First-principles data

At the rev-vdW-DF2//r2SCAN+rVV10 level, the reaction Hf(OiPr)4 → Hf(OiPr)3* + OiPr* (Hf(OiPr)4 = tetraisopropoxohafnium) at a full inhibitor layer of acetic acid (bound by AcOH → C2H3O2* + ½ H2; 7.4 per nm²) on pristine W(110) (1.48 nm² surface unit cell) (remark: not checked against measurements; from a constrained structure, not a true saddle) shows an ETS − E(separated reactants) of 8.30 eV, a reaction barrier from the adsorbed state of 9.05 eV and a shift of the transition-state energy by the inhibitor, inhibited less uninhibited surface, each at its best site of 11.20 eV.
At the r2SCAN+rVV10 level, the reaction [C5H6O2]H* + Ru(dmpd)2 → [C5H6O2]Ru(dmpd)* + Hdmpd (Ru(dmpd)2 = bis(2,4-dimethylpentadienyl)ruthenium) at a full inhibitor layer of acetylacetone (enol) (bound by Hacac → C5H7O2* + ½ H2; 2.5 per nm²) on pristine Ru(0001) (1.57 nm² surface unit cell) (remark: not checked against measurements) shows an ETS − E(separated reactants) of 1.48 eV, a reaction barrier from the adsorbed state of 2.33 eV, an energy of the adsorbed products relative to the separated reactants of 0.66 eV and an overall reaction energy, separated reactants to separated products of 0.38 eV.
According to r2SCAN+rVV10, the reaction Mo(CO)6 → Mo(CO)5* + CO at a full inhibitor layer of (dimethylamino)dimethyl(octyl)silane (bound by SiMe2(nOct)(NMe2) + H* → SiC10H23* + C2H7N; 2.7 per nm²), less one molecule per cell, on a-Al2O3 (7.2 OH/nm²) (1.11 nm² surface unit cell) (remark: not checked against measurements; an unconfirmed saddle; one patch of a glass that a learned potential made; the slab has a lower form) has an ETS − E(separated reactants) of 1.06 eV and a reaction barrier from the adsorbed state of 1.63 eV.
According to r2SCAN+rVV10, the reaction Ge-S + HF → Ge-F + H-S of one molecule with one Ge-S bond in amorphous-phase GeS2 (single reaction site picked for a low TS: breaking bond 2.35 Å, first shell of attacked Ge 2 S, first shell of leaving S 2 Ge, angle at leaving atom 83°) (remark: barely checked against measurements; a learned potential made the glass; probably about 0.2 eV too low, to judge by coupled cluster on molecules; the attacked bond doesn't fully break) has a ΔE‡ (relative to the separated gas molecule and glass) of 0.01 eV and an activation energy relative to the molecule's lowest-energy state next to the bond of 0.31 eV.
At the rev-vdW-DF2//r2SCAN+rVV10 level, the reaction O-H* + Ru(chd)(CO)3 → O-Ru(CO)3(chd·H)* (Ru(chd)(CO)3 = tricarbonyl(1,3-cyclohexadiene)ruthenium) at a full inhibitor layer of butylphosphonic acid (bound by BuPO3H2 + OH* → PC4H10O3* + H2O; 3.4 per nm²), less one molecule per cell, on a-SiO2 (4.1 OH/nm²) (1.45 nm² surface unit cell) (remark: not checked against measurements; one patch of a glass that a learned potential made; the slab has a lower form) shows an ETS − E(separated reactants) of 2.03 eV, a reaction barrier from the adsorbed state of 2.75 eV, a shift of the transition-state energy by the inhibitor, inhibited less uninhibited surface, each at its best site of 2.07 eV and an energy of the adsorbed products relative to the separated reactants of 0.87 eV.
According to ωB97M-V//r2SCAN+rVV10, the reaction N-H* + HfCp(OMe)3 → N-Hf(C5H5)(OMe)2* + MeOH (HfCp(OMe)3 = (cyclopentadienyl)trimethoxohafnium) at a full inhibitor layer of acetylacetone (enol) (bound by Hacac + NH2* → C5H7O2* + NH3; 3.4 per nm²), less one molecule per cell, on amorphous Si3N4 with surface densities of 4.3 NH2 and 4.3 NH per nm² (1.16 nm² surface unit cell) (remark: not checked against measurements; its edge-sharing tetrahedra may be unusually reactive; one patch of a glass that a learned potential made; the slab has a lower form) has an ETS − E(separated reactants) of 0.81 eV, a reaction barrier from the adsorbed state of 1.65 eV, a shift of the transition-state energy by the inhibitor, inhibited less uninhibited surface, each at its best site of 1.42 eV, an energy of the adsorbed products relative to the separated reactants of 0.29 eV and an overall reaction energy, separated reactants to separated products of 0.61 eV.
According to rev-vdW-DF2//r2SCAN+rVV10, the reaction [C4H9O3P]H* + MoCl5 → [C4H9O3P]MoCl4* + HCl at a full inhibitor layer of butylphosphonic acid (bound by BuPO3H2 → PC4H10O3* + ½ H2; 5.6 per nm²) on clean TiN(100) (1.78 nm² surface unit cell) (remark: not checked against measurements; from a constrained structure, not a true saddle) has an ETS − E(separated reactants) of 5.42 eV.
According to optB88-vdW//r2SCAN+rVV10, the reaction [C6H6N]* + HfCp2Cl2 → Cl* + [C6H6N]Hf(C5H5)2Cl (HfCp2Cl2 = dichlorobis(cyclopentadienyl)hafnium) at a full inhibitor layer of aniline (bound by aniline + OH* → C6H6N* + H2O; 4.2 per nm²) on a-HfO2 (6.7 OH/nm²) (1.19 nm² surface unit cell) (remark: not checked against measurements; one patch of a glass that a learned potential made) has an ETS − E(separated reactants) of 1.25 eV, a reaction barrier from the adsorbed state of 2.15 eV, an energy of the adsorbed products relative to the separated reactants of -0.62 eV and an overall reaction energy, separated reactants to separated products of 0.74 eV.
According to rev-vdW-DF2//r2SCAN+rVV10, the reaction Hf(NMe2)4 → Hf(NMe2)3* + NMe2* (Hf(NMe2)4 = tetrakis(dimethylamido)hafnium) at a full inhibitor layer of 3-hexyne (bound by hexyne + H* → C6H11*; 2.8 per nm²), less one molecule per cell, on Cu2O(100) with bridging OH at an areal density of 5.6/nm², standing in for copper's native oxide (1.43 nm² surface unit cell) (remark: not checked against measurements; an unconfirmed saddle) has an ETS − E(separated reactants) of 0.46 eV and a reaction barrier from the adsorbed state of 1.17 eV.
At the rev-vdW-DF2//r2SCAN+rVV10 level, the reaction Si2Cl6 → Si(SiCl3)Cl2* + Cl* at a full inhibitor layer of butanethiol (bound by BuSH → C4H9S* + ½ H2; 6.1 per nm²) on pristine Cu(111) (1.48 nm² surface unit cell) (remark: not checked against measurements; a surface atom is drawn up, over an unknown barrier; from a constrained structure, not a true saddle; its electronic state is in doubt) shows an ETS − E(separated reactants) of 2.11 eV, a reaction barrier from the adsorbed state of 2.45 eV and a shift of the transition-state energy by the inhibitor, inhibited less uninhibited surface, each at its best site of 1.85 eV.